trigonal AgCuAl (P3m1, No. 156) by PBEsol => elastic stiffness c13 79.95 GPa, elastic stiffness c33 218.0 GPa, elastic stiffness c44 37.31 GPa, orientationally averaged unscreened plasma frequency 7.666 eV, basal-plane Drude plasma energy ħω_p 7.427 eV, c-axis unscreened plasma energy 8.123 eV
hexagonal YTeCl (P6_3mc, No. 186) by PBE+D3(BJ) => elastic stiffness c13 22.41 GPa, elastic stiffness c33 15.79 GPa, elastic stiffness c44 17.66 GPa, Poisson's ratio ν_H in the Hill approximation 0.272
rhombohedral Al2AsSb (R3m, No. 160) by LDA => elastic stiffness c13 34.61 GPa, elastic stiffness c33 125.1 GPa, elastic stiffness c44 29.92 GPa
tetragonal CSi9 (I-4, No. 82) by GFN1-xTB (tight binding) => elastic stiffness c13 79.31 GPa, elastic stiffness c33 156.0 GPa, elastic stiffness c44 69.95 GPa, Poisson's ratio ν_H in the Hill approximation 0.277, estimated Vickers hardness (empirical correlation) 8.238 GPa, isotropic aggregate V_P 8.807 km s⁻¹
hexagonal HfMoN2 (P-6m2, No. 187) by vdW-DF-cx => elastic stiffness c13 215.1 GPa, elastic stiffness c33 502.5 GPa, elastic stiffness c44 115.7 GPa, Poisson's ratio ν_H in the Hill approximation 0.311, isotropic aggregate V_P 6.432 km s⁻¹, polycrystalline transverse sound velocity 3.370 km s⁻¹
tetragonal Al3SbAs2 (I-4m2, No. 119) by PBEsol => elastic stiffness c13 48.96 GPa, elastic stiffness c33 95.90 GPa, elastic stiffness c44 44.82 GPa, Poisson's ratio ν_H in the Hill approximation 0.271, estimated Vickers hardness (empirical correlation) 5.315 GPa, isotropic aggregate V_P 5.341 km s⁻¹
BAlAsSb (R3m) by PBE => elastic stiffness c13 30.17 GPa, elastic stiffness c33 178.0 GPa, elastic stiffness c44 44.51 GPa
rhombohedral Cs2TeCl3Br3 (R3m, No. 160) by PBEsol => elastic stiffness c13 6.19 GPa, elastic stiffness c33 21.29 GPa, elastic stiffness c44 5.80 GPa, Poisson's ratio ν_H in the Hill approximation 0.261, isotropic aggregate V_P 2.207 km s⁻¹, polycrystalline transverse sound velocity 1.255 km s⁻¹
tetragonal Ca4AsBiO (I4mm, No. 107) by PBE => elastic stiffness c13 22.68 GPa, elastic stiffness c33 80.57 GPa, elastic stiffness c44 29.97 GPa
tetragonal Mg2CdZnS4 (I-42m, No. 121) by PBE => elastic stiffness c13 49.71 GPa, elastic stiffness c33 72.42 GPa, elastic stiffness c44 30.95 GPa, Poisson's ratio ν_H in the Hill approximation 0.335, isotropic aggregate V_P 5.215 km s⁻¹, polycrystalline transverse sound velocity 2.597 km s⁻¹
trigonal K2BaMgP2O8 (P-3m1, No. 164) by PBEsol => elastic stiffness c13 30.77 GPa, elastic stiffness c33 154.2 GPa, elastic stiffness c44 38.94 GPa, Poisson's ratio ν_H in the Hill approximation 0.249, isotropic aggregate V_P 6.143 km s⁻¹, polycrystalline transverse sound velocity 3.552 km s⁻¹
VNbC2 (P4/mmm) by PBE => elastic stiffness c13 118.2 GPa, elastic stiffness c33 650.6 GPa, elastic stiffness c44 170.9 GPa, Poisson's ratio ν_H in the Hill approximation 0.221, isotropic aggregate V_P 9.140 km s⁻¹, polycrystalline transverse sound velocity 5.470 km s⁻¹
tetragonal HfZrCN (P4/mmm, No. 123) by PBE => elastic stiffness c13 106.1 GPa, elastic stiffness c33 540.2 GPa, elastic stiffness c44 170.5 GPa, Poisson's ratio ν_H in the Hill approximation 0.201, isotropic aggregate V_P 7.046 km s⁻¹, polycrystalline transverse sound velocity 4.310 km s⁻¹
Cd3ZnTe4 (P3m1) by rev-vdW-DF2 => elastic stiffness c13 25.58 GPa, elastic stiffness c33 70.25 GPa, elastic stiffness c44 11.67 GPa
tetragonal diindium pentatelluride (In2Te5) (I4/m, No. 87) by LDA => elastic stiffness c13 10.66 GPa, elastic stiffness c33 58.58 GPa, elastic stiffness c44 13.25 GPa, Poisson's ratio ν_H in the Hill approximation 0.213, isotropic aggregate V_P 2.681 km s⁻¹, polycrystalline transverse sound velocity 1.620 km s⁻¹
rhombohedral Li2VNbO6 (R-3, No. 148) by PBE => elastic stiffness c13 86.67 GPa, elastic stiffness c33 277.5 GPa, elastic stiffness c44 103.7 GPa, Poisson's ratio ν_H in the Hill approximation 0.218, isotropic aggregate V_P 8.143 km s⁻¹, polycrystalline transverse sound velocity 4.888 km s⁻¹
trigonal TiWN (P3m1, No. 156) by PBEsol => elastic stiffness c13 190.6 GPa, elastic stiffness c33 469.4 GPa, elastic stiffness c44 128.1 GPa, orientationally averaged unscreened plasma frequency 5.435 eV, basal-plane Drude plasma energy ħω_p 5.293 eV, c-axis unscreened plasma energy 5.709 eV
rhombohedral Sb2STe2 (R3m, No. 160) by PBE+D3 => elastic stiffness c13 24.81 GPa, elastic stiffness c33 45.98 GPa, elastic stiffness c44 29.99 GPa, Poisson's ratio ν_H in the Hill approximation 0.251
trigonal CdZnS2 (P3m1, No. 156) by PBEsol => elastic stiffness c13 47.01 GPa, elastic stiffness c33 127.2 GPa, elastic stiffness c44 19.91 GPa, Poisson's ratio ν_H in the Hill approximation 0.345, isotropic aggregate V_P 4.635 km s⁻¹, polycrystalline transverse sound velocity 2.255 km s⁻¹
tetragonal Pb3HfTi2O9 (P4mm, No. 99) by PBE => elastic stiffness c13 55.79 GPa, elastic stiffness c33 37.64 GPa, elastic stiffness c44 28.36 GPa, Poisson's ratio ν_H in the Hill approximation 0.277, isotropic aggregate V_P 3.557 km s⁻¹, polycrystalline transverse sound velocity 1.975 km s⁻¹
trigonal Al3PAs2 (P3m1, No. 156) by PBEsol => elastic stiffness c13 40.67 GPa, elastic stiffness c33 149.1 GPa, elastic stiffness c44 36.55 GPa, Poisson's ratio ν_H in the Hill approximation 0.271, estimated Vickers hardness (empirical correlation) 6.274 GPa, isotropic aggregate V_P 6.339 km s⁻¹
Zn4SeTe3 (P3m1) by PBEsol => elastic stiffness c13 29.40 GPa, elastic stiffness c33 105.7 GPa, elastic stiffness c44 20.01 GPa, Poisson's ratio ν_H in the Hill approximation 0.300, isotropic aggregate V_P 3.881 km s⁻¹, polycrystalline transverse sound velocity 2.073 km s⁻¹
HfTaB2 (P4/mmm) by PBEsol => elastic stiffness c13 79.46 GPa, elastic stiffness c33 515.4 GPa, elastic stiffness c44 103.2 GPa, Poisson's ratio ν_H in the Hill approximation 0.245, isotropic aggregate V_P 5.710 km s⁻¹, polycrystalline transverse sound velocity 3.317 km s⁻¹
Mg2SnSiN4 (I-4) by PBEsol => elastic stiffness c13 131.2 GPa, elastic stiffness c33 185.5 GPa, elastic stiffness c44 124.3 GPa
tetragonal Pb2SnTiO6 (P4mm, No. 99) by r²SCAN+rVV10 => elastic stiffness c13 91.90 GPa, elastic stiffness c33 154.7 GPa, elastic stiffness c44 51.13 GPa, Poisson's ratio ν_H in the Hill approximation 0.295, isotropic aggregate V_P 5.082 km s⁻¹, polycrystalline transverse sound velocity 2.742 km s⁻¹
yuanjiangite (AuSn) by PBEsol => elastic stiffness c13 66.21 GPa, elastic stiffness c33 170.6 GPa, elastic stiffness c44 28.90 GPa
trigonal Ag2ScAlO4 (P-3m1, No. 164) by r2SCAN => elastic stiffness c13 79.86 GPa, elastic stiffness c33 428.5 GPa, elastic stiffness c44 13.37 GPa, Poisson's ratio ν_H in the Hill approximation 0.361
MgCdHgS3 (P3m1) by LDA => elastic stiffness c13 48.76 GPa, elastic stiffness c33 94.75 GPa, elastic stiffness c44 13.73 GPa, Poisson's ratio ν_H in the Hill approximation 0.388, isotropic aggregate V_P 4.148 km s⁻¹, polycrystalline transverse sound velocity 1.776 km s⁻¹
TiHfCN (P4/mmm) by PBE => elastic stiffness c13 105.8 GPa, elastic stiffness c33 520.8 GPa, elastic stiffness c44 168.1 GPa
trigonal InAl5P6 (P3m1, No. 156) by PBEsol => elastic stiffness c13 45.29 GPa, elastic stiffness c33 159.8 GPa, elastic stiffness c44 37.75 GPa, Poisson's ratio ν_H in the Hill approximation 0.279, estimated Vickers hardness (empirical correlation) 6.496 GPa, isotropic aggregate V_P 7.033 km s⁻¹
InS (P63/mmc) by LDA => elastic stiffness c13 18.85 GPa, elastic stiffness c33 51.53 GPa, elastic stiffness c44 12.69 GPa
Zn2PI (P3m1) by LDA => elastic stiffness c13 11.95 GPa, elastic stiffness c33 63.25 GPa, elastic stiffness c44 6.79 GPa